{"formula": "amorphous GaZnO_x (Ga/Zn = 1/2)", "case": "Zn atom (bonded to 4 O at 1.92 to 2.00 Å), no defects, quench #7", "xc": "LAK on r2SCAN geometries", "remark": "such values missed their lab check; a learned potential made the glass", "quadrupole coupling C_Q of ⁶⁷Zn [MHz]": 27.6}
{"formula": "Ni2Si", "sg": "Pnma", "case": "freestanding 0.74 nm thick membrane with (010) surface orientation, made, at 300 K, for charge transport in the [100] direction in a slab of 4 atomic planes", "xc": "RPBE on rescaled r2SCAN geometries", "remark": "not checked against measurements", "ballistic conductance per width (Fermi level shifted by -0.2 eV) [G₀/nm]": 3.93, "ballistic conductance per width (Fermi level shifted by -0.1 eV) [G₀/nm]": 4.37, "ballistic conductance per width (Fermi level shifted by +0.1 eV) [G₀/nm]": 6.45, "ballistic conductance per width (Fermi level shifted by +0.2 eV) [G₀/nm]": 6.84}
{"formula": "(101)-oriented alpha-cristobalite SiO2 with a silanol number of 4.9 OH/nm2 (all single silanols)", "case": "reaction B-O-H* + AlMe3 → B-O-AlMe2* + CH4 (next cycle's ligand exchange; following O-H* + BCl3 → O-BCl2* + HCl and then O-BCl2* + H2O → O-BCl(OH)* + HCl and then O-BCl(OH)* + H2O → O-B(OH)2* + HCl; the grafted B is bonded to one O of the surface), in-plane supercell area of 1.63 nm²", "xc": "rev-vdW-DF2//r2SCAN+rVV10", "remark": "r2SCAN+rVV10 missed its lab check on barriers", "activation barrier (from the adsorbed state) [eV]": 0.50, "transition-state energy (relative to the separated reactants) [eV]": -0.46}
{"formula": "wurtzite ZnO", "sg": "P63mc", "case": "Pd on Zn's site, charge +2, spin 1, about C3v symmetry, nucleus: Zn with 4 O at 1.92 to 2.06 Å, 3.02 Å from the atom with the most spin, mean of 3 alike", "xc": "PBEsol on HSE06 geometries", "quadrupole coupling eQVzz/h of ⁶⁷Zn [MHz]": 28.2, "net spin on the atom (in its Voronoi cell) [electrons]": 0.002}
{"formula": "amorphous InZnO_x (In/Zn = 1/2)", "case": "Zn atom (bonded to 4 O; 2.89 Å from the defect) at an O vacancy holding one H (charge +1; as H on metal; the missing O was bonded to 3 Zn; nearest metals Zn at 1.7 Å, Zn at 1.8 Å, Zn at 2.7 Å, Zn at 2.9 Å and Zn at 3.2 Å)", "xc": "HSE06 on r2SCAN geometries", "remark": "such values missed their lab check; a learned potential made the glass; the sign means little, as η is near 1", "quadrupole coupling C_Q of ⁶⁷Zn [MHz]": -24.5}
{"formula": "F- and NH-bearing β-Si3N4(0001) (6.0 and 6.0 per nm² respectively)", "case": "recoil ejection of H from the surface, kick 50° from the outward normal at a random open azimuth to the H atom, which has 1 H-N bond to the surface and lies 0.45 Å below the highest atom, 1.50 nm² cell at 0 K", "xc": "RPBE on r2SCAN geometries", "remark": "not checked against measurements", "frozen-atom removal energy (to take neutral H far away with every atom frozen) [eV]": 4.76}
{"formula": "gaseous CHF2CF2CH2F", "case": "name: 1,1,2,2,3-pentafluoropropane", "xc": "binary-encounter-Bethe (BEB) theory on G0W0 levels//ωB97X-D3(BJ)", "remark": "not checked against measurements", "electron energy at the peak of the ionization cross section [eV]": 110}
{"formula": "adsorbate-free hexagonal-phase La2O3(0001)", "case": "ordered monolayer of the sulfonic acid C4H10O3S (R-SO3H → RSO3* + H*, R = butyl, H* on a surface anion), molecular coverage 2.99 nm⁻², 2 per periodic cell", "xc": "rev-vdW-DF2", "remark": "this kind of calculation missed its lab check; includes a rearrangement of the surface", "monolayer thickness (from the uncoated surface's top atom to the molecules', not counting H) [Å]": 4.9}
{"formula": "amorphous In-Ga-Zn-O (In:Ga:Zn = 10:1:1)", "case": "O atom (neighbours In at 2.01 Å (which has 6 O), In at 2.10 Å (6 O), In at 2.11 Å (6 O)), non-defective cell, melt-quench realization 7, spectrum broadened by 1 eV, photon energies calibrated using the experimental ZnO peak", "xc": "r2SCAN with half a core hole", "remark": "such values missed their lab check; a learned potential made the glass", "onset of the O K-edge absorption (where the cross-section reaches 0.25 Mb) [eV]": 530.93, "centroid of the O K-edge absorption (over 528 to 548 eV) [eV]": 538.77, "peak energy of the O K-edge absorption (1st of 5 peaks) [eV]": 532.8, "peak energy of the O K-edge absorption (2nd of 5 peaks) [eV]": 536.4, "peak energy of the O K-edge absorption (3rd of 5 peaks) [eV]": 539.2, "peak energy of the O K-edge absorption (4th of 5 peaks) [eV]": 542.5}
{"formula": "rhombohedral LaAlO3", "case": "F dopant on an O site complexed with a Mg dopant on an Al site, in the q = 0 charge state", "xc": "DFT-r2SCAN", "remark": "such values missed their lab check", "initial-state O 1s binding-energy shift from the perfect crystal (mean over 4 atoms 2.2 Å from the defect's centre) [eV]": -0.32, "initial-state O 1s binding-energy shift from the perfect crystal (one atom 3.0 Å from the defect's centre) [eV]": -0.31, "initial-state O 1s binding-energy shift from the perfect crystal (mean over 2 atoms 3.3 Å from the defect's centre) [eV]": 0.08, "initial-state O 1s binding-energy shift from the perfect crystal (one atom 3.4 Å from the defect's centre) [eV]": 0.08, "initial-state O 1s binding-energy shift from the perfect crystal (one atom 3.5 Å from the defect's centre) [eV]": 0.08, "initial-state O 1s binding-energy shift from the perfect crystal (one atom 4.8 Å from the defect's centre) [eV]": 0.18}
{"formula": "Si-I", "case": "substitutional Ga complexed with a Ni interstitial defect, charge 0, spin 1/2, about Cs symmetry, nucleus: Si with 1 Ni at 2.31 Å and 4 Si at 2.35 to 2.46 Å, 2.31 Å from the atom with the most spin", "xc": "DFT-HSE06", "net spin on the atom (in its Voronoi cell) [electrons]": 0.071, "net s spin on the atom (in its PAW sphere) [electrons]": 0.002, "net p spin on the atom (in its PAW sphere) [electrons]": 0.033, "net d spin on the atom (in its PAW sphere) [electrons]": -0.002}
{"formula": "Hf0.5Zr0.5O2:(Ta,N) in the polar Pca2₁ phase, 12.5% cation-site Ta and 6.25% anion-site N", "case": "zero stress, single Hf14Zr14Ta4O60N4 SQS, homogeneous polarization switching via the tetragonal phase", "xc": "HSE06 on r2SCAN+rVV10 geometries", "remark": "not checked against measurements; the tetragonal structure is distorted", "switching barrier [meV per formula unit]": 62.3}
{"formula": "amorphous In-Ga-Zn-O (In:Ga:Zn = 2:1:3)", "case": "In atom (bonded to 5 O; to 6 O without the defect; 2.44 Å from the defect) at an O vacancy (charge +2; the missing O was bonded to 2 In and 2 Zn; nearest metals In at 2.4 Å, In at 2.4 Å, Zn at 2.6 Å, Zn at 3.4 Å and Zn at 3.5 Å)", "xc": "DFT-r2SCAN", "remark": "such values missed their lab check, which had only other elements; a learned potential made the glass", "quadrupole coupling C_Q of ¹¹⁵In [MHz]": 237, "field-gradient asymmetry η": 0.58}
{"formula": "ZrO2:Y,Cl (P21/c monoclinic) with 6.25% cation-site Y and 3.12% anion-site Cl", "case": "zero pressure, one Zr30Y2O62Cl2 SQS", "xc": "DFT-HSE06", "remark": "not checked against measurements", "mean optical permittivity": 4.53}
{"formula": "gas-phase protolysis Sc(Me-amd)3 + HI → Sc(Me-amd)2I + HMe-amd", "case": "HMe-amd: N,N'-dimethylacetamidine, Me-amd: N,N'-dimethylacetamidinate", "xc": "ωB97X-D3(BJ)", "reaction entropy at 298 K and 1 bar [J/(mol K)]": 52.7, "zero-point contribution to the reaction enthalpy [kJ/mol]": 17.8}
{"formula": "interstitial C at the Σ11 (113)[1-10] symmetric tilt grain boundary in fluorite CoSi2", "case": "one solute atom per 0.94 nm²", "xc": "DFT-r2SCAN", "remark": "not checked against measurements; it's nearly two separate defects in one place; on the faces it's nearly two separate defects; the host has moments that may be an artifact; the fracture surfaces are metastable", "free-surface segregation energy from its most stable form, which pushes one Co off its site into an interstice, in bulk CoSi2 (negative if bound) (solute left where the cleavage finds it) [eV]": -0.48}
{"formula": "fourth transition state in the aqueous cleavage of the Si-N bond of SiF2-NH in the ring SiF2NH(SiH2NH)3 (a cluster model of silicon nitride) by water (helped by H3PO4)", "case": "3 further explicit waters, etchant at 1 mol/L, associative path; at this point: H transfer", "xc": "ωB97M-V/SMD//B3LYP-D4", "Si-N Wiberg bond order (bond to the leaving group)": 0.47, "intrinsic atomic orbital charge on the central Si [e]": 1.84, "intrinsic atomic orbital charge on the leaving N [e]": -0.94}
{"formula": "Hf0.5Zr0.5O2/SiO2 bilayer on (001) silicon", "case": "O atom (bonded to 1 H at 0.97 Å, 1 Si at 1.70 Å and 1 Zr at 2.22 Å; bonded to the added H; 2.3 Å into the amorphous SiO2 from the SiO2/Hf0.5Zr0.5O2 interface nearest the channel's lower face) at interstitial H (charge +1; 2.8 Å into the amorphous SiO2 from the SiO2/Hf0.5Zr0.5O2 interface nearest the channel's lower face) in a stack", "xc": "HSE06 ΔSCF", "remark": "atoms' shifts narrowly missed their lab check; one small model of the interface", "core-level O 1s binding-energy shift (relative to the mean line inside the amorphous SiO2 on the channel's upper face without the defect) [eV]": 1.52}
{"formula": "elementary step SiCl2* → SiCl* + Cl* on the Si termination of Mo3Si(110) at 8.9 nm⁻² C precoverage", "case": "in-plane cell area 1.35 nm²", "xc": "optB88-vdW//rev-vdW-DF2", "remark": "not checked against measurements; the surface itself rearranges; an adsorbed state may be short-lived; the layer rearranges into a higher form than its reference, and a lower one may exist; may include a further rebuilding of the surface", "reaction energy (each species adsorbed separately) [eV]": -0.08}
{"formula": "pristine Mo(100) after an uptake of 5.1 Cl atoms nm⁻²", "case": "recoil ejection of Cl from the surface, topmost Cl, bonded to 2 Mo atoms of the slab, initial velocity along the outward normal, 0.79 nm² supercell, T = 0 K", "xc": "DFT-r2SCAN", "remark": "this method missed its lab check on differences between elements' cohesive energies", "frozen-atom removal energy (to take neutral Cl far away with every atom frozen) [eV]": 4.64}
{"formula": "uncovered (110) surface of TiO2 with the rutile structure", "case": "ordered monolayer of the sulfonic acid C18H38O3S (R-SO3H → RSO3* + H*, R = octadecyl, H* on a surface anion)", "xc": "rev-vdW-DF2", "remark": "not checked against measurements; sensitive to the slab's thickness; a small difference, which magnifies errors; at one density or more, not every molecule is bonded to the surface; at one density or more, protons moved, so the layer isn't quite the equation's product", "reaction energy per added molecule (on going from 3.49 to 5.23 per nm², negative if favourable) [eV]": -2.2}
{"formula": "amorphous In-Ga-Zn oxide (In:Ga:Zn = 3:1:1)", "case": "O atom (bonded to 2 Ga and 1 Zn; 3.89 Å from the defect) at interstitial H (charge -1; as a hydroxyl; nearest metals Zn at 2.5 Å, Ga at 2.7 Å, In at 2.7 Å, Zn at 2.7 Å and In at 2.9 Å)", "xc": "DFT-r2SCAN", "remark": "such values missed their lab check; a learned potential made the glass; it may ionize in a larger cell; metals trap two of the electrons, and in HSE06 such forms are almost never as stable as charge +1", "quadrupole coupling C_Q of ¹⁷O [MHz]": 5.77, "field-gradient asymmetry η": 0.30}
{"formula": "NiPr2⁻ formation from LaCl2(NiPr2) by gas-phase DEA with loss of neutral LaCl2", "xc": "r2SCAN-D4//ωB97X-D3(BJ)", "remark": "not checked against measurements", "thermochemical threshold energy at 0 K [eV]": 2.87}
{"formula": "MgZnSe2", "sg": "P-4m2", "case": "interstitial Pd, an ordered alloy, with the pure elements as reservoirs", "xc": "r2SCAN+rVV10 with HSE06 band edges", "remark": "a lower state may be missing; not checked against measurements", "formation energy with Fermi level in mid gap [eV]": 1.23, "most stable charge with Fermi level in mid gap [e]": 0.00}